r2SCAN on r2SCAN+rVV10 geometries gives a C atom (bonded to H, 2 C and Zr; one of 5 alike) of intact adsorbed ZrCp(NMe2)3 on clean Ir(111) (coverage 0.98 per nm²) (remark: at best metastable, as a reacted form is lower; the hole is probably overscreened in this small cell; a charge-transfer final state, so the main line may lie higher) a final-state Bader charge of C, including the core-hole charge of -1.29 e and a Bader electrons gained by the adsorbate upon core-hole creation (overestimates the charge transfer) of 0.76.

HSE06 ΔSCF on r2SCAN geometries gives a hydroxyl's O at interstitial H (charge -1; with two electrons trapped on metals) in In-Ga-Zn oxide (amorphous, 1:3:2 metal atomic ratio) (remark: a learned potential made the glass; without the cell's charged background, about 0.2 eV higher per unit of positive charge; some sites may ionize in a larger cell; some sites include a lasting rearrangement of the glass; most sites are probably less stable than at charge +1) an O 1s BE shift vs. the defect-free film's O mean (average of 21 sites) of 0.84 eV, a shift in O 1s core-electron binding energy (ΔCEBE) from the O average of the film without defects, minimum of 21 sites of -0.25 eV, an O 1s BE shift vs. the defect-free film's O mean (highest of 21 sites) of 1.63 eV, a chemical shift of the O 1s binding energy with respect to its average in the defect-free film, averaged over the 7 O atoms bound to 1 Ga and 1 Zn of 0.88 eV and an average O 1s binding energy shift of the 3 O atoms coordinated by 1 In, 1 Ga and 1 Zn, with respect to the O average in the defect-free film of 0.18 eV.

r2SCAN+rVV10 on rescaled rev-vdW-DF2 geometries gives substitutional Cu at the Si site 3.8 Å below the Co/Si-terminated CoSi2(110) surface (remark: the same calculation in rev-vdW-DF2 missed its lab check on pure metals) a formation energy of substitutional Cu on the Si site (referenced to the elemental solids) of 1.64 eV.

harmonic transition-state theory on RPBE//rev-vdW-DF2 predicts that the decomposition of surface-bound CH2C to surface-bound CHC and hydrogen adatom on Mo(110) (remark: the saddle is mainly another motion than the bond's breaking) has a lg(k_fwd/s⁻¹) at 200 °C of 11.3, a lg(k_fwd/s⁻¹) at 300 °C of 11.5, a lg(k_fwd/s⁻¹) at 400 °C of 11.7 and a common logarithm of the rate constant of the back reaction in s⁻¹ per site, at 300 °C and unit coverages of 3.5.

RPBE ΔSCF on r2SCAN+rVV10 geometries predicts that a C atom (in C14H16Ru; bonded to H, 2 C and Ru, and to Ru of the surface) of reacted Ru(EtCp)2 (split into C14H16Ru (on Ru) and 2 × H (on Ru)) on clean Ru(0001) (coverage 0.99 per nm²) (remark: not checked against measurements; other products may be lower) has a C 1s core-level shift (CLS), vacuum-aligned by adding the adsorbate-free surface's work function, referenced to C bonded to H, 2 C and Ru in an isolated Ru(EtCp)2 molecule (heavy-neighbour distances 1.43, 1.43 and 2.18 Å) of -0.36 eV.

HSE06 predicts that V_{O} in hafnium(IV) oxide [Pca2_1, #29] (on the O site with 4 Hf neighbours at a mean 2.18 Å, net spin 1 μB at charge +1 and 0 μB at charge 0, in a metastable form at charge +1) (remark: such values missed their lab check) has an energy released on relaxing charge state +1 from the equilibrium geometry of charge state 0 to its own of 1.04 eV, a mean number of phonons emitted (Huang–Rhys factor) on relaxing in charge state +1 from the charge 0 geometry of 34, an effective phonon frequency ħΩ for charge state +1 in the +1/0 configuration coordinate diagram of 24 meV, an energy released on relaxing charge state 0 from the equilibrium geometry of charge state +1 to its own of 1.02 eV, a mean number of phonons emitted (Huang–Rhys factor) on relaxing in charge state 0 from the charge +1 geometry of 33 and an effective phonon frequency ħΩ for charge state 0 in the +1/0 configuration coordinate diagram of 25 meV.

HSE06 gives interstitial H near the interface of SiO2 on the polar faces of 4H-SiC (1.0 Å into the 4H-SiC from interface 1, the Si face, (0001), of 4H-SiC against SiO2, bonded to 1 C + 1 Si at charge +1, bonded to 3 Si at charge -1, Fermi level at the VBM of 4H-SiC, against H2 molecules) (remark: one site in one model; not checked against measurements) a ΔEf, charge state +1 of 0.33 eV and a ΔEf, charge state 0 of 2.83 eV.

ωB97M-V/SMD//B3LYP-D4 predicts that the transition state of the first step of aqueous silicon–nitrogen bond cleavage by H3PO4 in the silicon nitride model compound Si(NH2)(OH)2–NHSiH3 (3 further explicit waters, etchant at 1 mol/L, associative path; at this point: Si-O forms) has a WBI of the Si–N bond to the leaving group of 0.82, an intrinsic atomic orbital (IAO) charge on the Si center of 1.85 e, an IAO atomic charge on the departing N atom of -1.19 e and a Wiberg bond order (WBO) of the forming silicon–oxygen bond of 0.10.

LAK on r2SCAN geometries gives SiGe:B (F-43m, N_B = 7.3×10²⁰ cm⁻³, 3.12% of Ge sites) (ordered alloy, periodic array of neutral dopants, at the undoped r2SCAN lattice, no spin-orbit coupling) (remark: not checked against measurements) a dopant-induced VB edge shift (host-core reference) of 0.067 eV, a retained spectral weight at the valence band maximum (VBM) of 99 %, a B character at the top of the valence band of 1.6 %, an energy shift of the bottom of the conduction band on doping, with the cores of the host atoms lined up of 0.049 eV, an unfolded spectral weight of the conduction band minimum of 99 % and a B contribution to the conduction band minimum of 0.4 %.

optB88-vdW//r2SCAN+rVV10 gives (1-ethyl-1,4-cyclohexadiene)(ethylbenzene)ruthenium adsorbed on amorphous SiO2 with 4.1 OH per nm² (1.45 nm² cell) (remark: not checked against measurements; one patch of a glass that a learned potential made; the reference surface relaxed to a lower form; the slab has a lower form) an energy change on adsorption of the intact molecule (negative if bound) of -1.55 eV.

scalar-relativistic r2SCAN predicts that an isolated pair of neutral Ne and Sr atoms (lowest electronic state found, spin-unrestricted) has a net number of unpaired electrons at 0.2 Å of 2, a net number of unpaired electrons at 0.25 Å of 2, a net number of unpaired electrons at 0.7 Å of 2, a net number of unpaired electrons at 0.8 Å of 2, a net number of unpaired electrons at 0.9 Å of 0.00 and a net number of unpaired electrons at 1 Å of 0.00.

r2SCAN ΔSCF on r2SCAN+rVV10 geometries gives a surface Cu atom (bonded to 9 Cu, and to 2 Si of the adsorbate; 0.1 Å above the adsorbate-free surface's top heavy atom) beside intact adsorbed Si2H6 on clean Cu(111) (coverage 1.14 per nm²) (remark: its lab check passed, but had no case like this; partly dissociated, with a bond stretched by over 18%; at best metastable, as a reacted form is lower) a Cu 2p3/2 core-level binding energy relative to EF (calibrated against one experimental peak) of 933.50 eV, a Cu 2p3/2 CLS relative to the substrate component of 0.70 eV, an initial-state Cu 2p3/2 chemical shift referenced to the substrate signal of 0.98 eV and a Cu 2p3/2 final-state shift vs. the substrate line of -0.28 eV.

ωB97X-D3(BJ) predicts that the metathesis reaction NbF5 + SiCl4 → NbClF4 + SiCl3F in the gas phase has an activation entropy at 298 K and 1 bar relative to the separated reactants on the singlet surface of -163.0 J/(mol K) and a ZPVE term in the enthalpy barrier for the singlet channel with respect to infinitely separated reactants of 2.4 kJ/mol.

HSE06 on r2SCAN+rVV10 geometries gives Y-doped wurtzite Al0.67Sc0.33N with Y on 8.33% of cation sites ((0001) film at -2% biaxial strain, one quasi-random Al28Sc16Y4N48 cell, lowest unconstrained path found for polarization reversal in 48 formula units) a calculated band gap (at the transition state) of 4.07 eV.

r2SCAN gives Ti diffusion by exchange with a vacancy in tungsten silicide [I4/mmm, #139] (on W's site, paired with a vacancy of W) a Bader charge on Ti at the saddle point of 1.17 e, a transition-state titanium magnetic moment of 0.0 μ_B, a relaxation volume at the saddle point of 8.6 Å^3, a minimum Ti-Si distance at the transition state of 2.45 Å and a minimum Ti-W distance at the transition state of 3.17 Å.

scalar-relativistic r2SCAN gives a neutral Ca atom interacting with a neutral Cr atom in vacuum (lowest electronic state found, spin-unrestricted) a net number of unpaired electrons at 0.2 Å of 0.00, a net number of unpaired electrons at 0.25 Å of 0.00, a net number of unpaired electrons at 0.3 Å of 0.00, a net number of unpaired electrons at 0.35 Å of 0.00, a net number of unpaired electrons at 0.4 Å of 0.00 and a net number of unpaired electrons at 0.45 Å of 0.00.

transition-state theory on optB88-vdW//r2SCAN+rVV10 predicts that the reaction Ru(PhEt)(Et-chd) → Ru(PhEt)* + Et-chd (Ru(PhEt)(Et-chd) = (1-ethyl-1,4-cyclohexadiene)(ethylbenzene)ruthenium) on amorphous TiO2 with 4.1 OH/nm² (1.46 nm² cell, gas at 10 Pa) (remark: r2SCAN+rVV10 missed its lab check on sticking probabilities; a higher saddle may lie on the way; a lower path may exist; an upper limit; crowded by its periodic images; its electronic state is in doubt; may be too low, as electrons probably enter the slab's coarsely sampled conduction band; one patch of a glass that a learned potential made) has an activation energy for reaction out of the adsorbed state from the Arrhenius equation at 250 °C of 1.17 eV and a log10 k_fwd (k_fwd in s⁻¹, adsorbed reactant) at 250 °C of 1.5.

r2SCAN+rVV10 predicts that the reaction Hf-O + H2O → Hf-OH + H-O of one molecule with one Hf-O bond in Hf2Si2O5N2 in non-crystalline form (at one 2.02 Å bond picked for a low transition state, with the attacked Hf bonded to 3 O and 2 N, and the leaving O to 3 Hf at angles of 122° and 133° to the bond, at the transition state) (remark: a learned potential made the glass; other bonds change too; the attacked bond doesn't fully break) has an imaginary frequency (rest of the glass fixed) of 750 cm-1, a Hf–O distance (attacked atom to leaving atom) of 2.06 Å, a Hf–O distance (attacked atom to the molecule's O) of 2.46 Å, a d(O_molecule–H_transferred) of 1.21 Å and a distance between the leaving O and the transferred H of 1.22 Å.

r2SCAN with HSE06 band edges predicts that Ni_{Sn} in rutile tin(IV) oxide (with the pure elements as reservoirs) (remark: not checked against measurements) has a formation energy for EF in the middle of the band gap of 4.28 eV and a most stable charge state with the Fermi level at midgap of 0.00 e.

r2SCAN+rVV10 on rescaled r2SCAN geometries predicts that H trapped at a vacancy of Sc in ScAl [Pm-3m] (H next to 2 Al and 3 Sc) (remark: not checked against measurements) has an interstitial H–vacancy binding energy without zero-point correction (positive = attractive) of 0.10 eV and an Eb(H–vacancy) for interstitial H (positive = bound, incl. r²SCAN ZPE) of 0.08 eV.

HSE06 gives monoclinic (P21/c) ZrO2 with C on 12.5% of the cation sites (stress-free, one quasi-random Zr28C4O64 cell) a ⟨ε^S⟩, static relative permittivity of 16.7, a smallest principal component of the clamped static dielectric tensor of 15.6, an ε2^S (static, ε1^S ≤ ε2^S ≤ ε3^S, principal values) of 16.5 and a largest principal static dielectric constant at fixed strain of 18.0.

rev-vdW-DF2//r2SCAN+rVV10 gives the etch reaction AlF3(s) + H(Me2amd)(g) → AlF2(Me2amd)(g) + HF(g) (Me2amd = N,N'-dimethylacetamidinate) of bulk AlF3 [R-3c] (remark: only r2SCAN+rVV10 has a lab check's verdict) an overall reaction energy per removed atom of 2.47 eV.

HSE06 (relaxed in HSE06) gives O interstitial in an amorphous In-Ga mixed oxide (In:Ga = 1:2 by moles of metal) (at a site where it rests at charge 0 as a peroxide ion, with O bonded to Ga at 1.95 Å, In at 2.20 Å, and O bonded to Ga at 2.02 Å, In at 2.17 Å) (remark: a learned potential made the glass; not checked against measurements, and a related check on crystals missed; one site in one model) an effective electron–electron correlation energy U of -0.64 eV.

r2SCAN predicts that C_{O} in alpha-aluminum(III) oxide (charge -1, 1 unpaired electron) has a smallest eigenvalue of the on-site force-constant matrix of C of 14.0 eV/Å², an intermediate principal on-site spring constant k_mid of carbon of 27.8 eV/Å² and a largest eigenvalue of the on-site force-constant matrix of C of 35.8 eV/Å².

r2SCAN+rVV10 predicts that a single ruthenium atom on free-standing graphene with a V2(555-777) defect (where it lands) (remark: this method missed its lab check) has a magnitude of z relative to the sheet midplane of 1.71 Å.

r2SCAN+rVV10 gives an unsupported (001) nanosheet comprising 3 cationic layers of orthorhombic Pca21-ZrO2 (polar axis c, with 1 × (F⁻ added on the positive face and O replaced by F on the negative face) per 27 Å² cell) (remark: not checked against measurements; the k-mesh can miss a band edge) an electron affinity of the P+ face measured from the bulk EC of 2.36 eV and an electron affinity (EA) based on the bulk conduction band edge, on the face with negative polarisation charge of 3.73 eV.

RPBE//rev-vdW-DF2 predicts that the splitting of surface-bound C6H6 into surface-bound cyclo[CCHCHCHCHCH] and one H adatom on the (110) face of tungsten has a barrier height from the adsorbed reactant to the transition state of 0.89 eV and an ETS relative to the gas-phase reactant of -0.08 eV.

r2SCAN on r2SCAN+rVV10 geometries predicts that one Ne atom in Nb2O5 in non-crystalline form (at one cell's bottleneck, in a ring of 5 Nb and 5 O atoms, centred 2.13 Å from the nearest atom of the undisturbed glass, closest contact Ne to O 2.33 Å) (remark: not checked against measurements; a learned potential made the glass) has a permeation barrier (highest point on the lowest-barrier path through the glass, relative to the free gas) of 0.77 eV and an energy barrier for diffusion along the easiest path through the glass (highest point minus lowest-energy site) of 0.78 eV.

PBEsol on r2SCAN+rVV10 geometries predicts that perovskite SrHfO3 with 2 Ba for Sr in 8 formula units (one quasi-random cell, stress-free, space group P21/m, pseudocubic axes a ≤ b ≤ c) (remark: not checked against measurements) has a mean Born dynamical charge of hafnium in the a direction of 5.76 e, a mean Born charge of hafnium in the b direction of 5.73 e, an average c-axis Born charge of hafnium of 5.78 e, a mean Born dynamical charge of oxygen in the a direction of -2.76 e, a mean Born charge of oxygen in the b direction of -2.76 e and an average c-axis Born charge of oxygen of -2.81 e.

ωB97M-V/SMD//B3LYP-D4 gives the aqueous cleavage of the Ge-H bond of GeH(GeH3)2-H (a cluster model of germanium) by OH⁻ (3 further explicit waters, etchant at 1 mol/L, direct path with no adduct) (remark: this method missed its lab check; no saddle was found, so a constrained structure stands in for it) an electronic energy of the first transition state relative to the separated reactants (Ge-O forms and Ge-H breaks) of 76.3 kJ/mol.

r2SCAN predicts that an O atom (bonded to 1 In and 3 Zn; 2.75 Å from the defect) at an O vacancy holding one H (charge -1; as H on metal; the missing O was bonded to 1 In and 3 Zn; nearest metals Zn at 1.8 Å, Zn at 2.2 Å, In at 2.3 Å, Zn at 2.5 Å and Zn at 3.1 Å) in non-crystalline In-Zn oxide of metal composition In:Zn = 1:5 (remark: such values missed their lab check; a learned potential made the glass; it may ionize in a larger cell; metals trap two of the electrons, and in HSE06 such forms are almost never as stable as charge +1) has a ¹⁷O quadrupolar coupling constant C_Q of 3.79 MHz and an EFG asymmetry parameter η of 0.57.

r2SCAN+rVV10 predicts that the 3-cation-layer free-standing (110) slab of NaCl-type ZnO (Fm-3m) (bare) (remark: not checked against measurements; it may have no barrier to the lower form; only metastable) has a cation sublattice layer spacing L1–L2 (L1 at the surface, both faces averaged) of 1.423 Å.